Calculations on a Sb<sub>Zn</sub> center in defect chalcopyrite zinc thiogallate (I-4) (1 in 5) with r2SCAN meta-GGA yield a net spin magnetic moment per cell of 0.998 Bohr magnetons and a maximum site-projected spin moment of 0.262 Bohr magnetons.